First-principles data

Rb3Ca2Cl7 (I4/mmm) | revPBE+D3(BJ) | electron band mass 0.46 m0
tetragonal SrYGaO4 (I4mm), at 12 gigapascals | DFT-PBE | electron band mass 0.56 m0
tetragonal Ba2PbSn3O9 (P4/mmm), under uniaxial strain of +3% in the [100] direction | DFT-PBEsol | electron band mass 0.18 m0
BaSrHfTiO6 (Pmm2) | DFT-PBE | electron band mass 0.70 m0
PbO, sheet | DFT-r2SCAN | electron band mass 0.41 m0
monoclinic ordered Cd0.5Zn0.5WO4 (P2), applied [001]–[010] shear of +4.5% | DFT-PBE | electron band mass 1.66 m0
CdMgC2S6 (R-3), +1% biaxial strain in the (0001) plane, other dimensions held | DFT-r2SCAN | electron band mass 0.54 m0
ZnBi2Te4, sheet | DFT-PBE | electron band mass 0.23 m0
rhombohedral AsAlO3 (R3m), at 3 gigapascals | PBEsol+D3(BJ) | electron band mass 0.64 m0
trigonal ordered Mg0.5Zn0.5S0.5Se0.5 (P3m1) | rev-vdW-DF2 | electron band mass 0.17 m0
Sn2GeSi3N8 (Pm) | PBE+D3 | electron band mass 0.32 m0
monoclinic InAlS3 (Cm), uniaxially strained by -3% along [010], zero transverse strain | revPBE+D3(BJ) | electron band mass 0.33 m0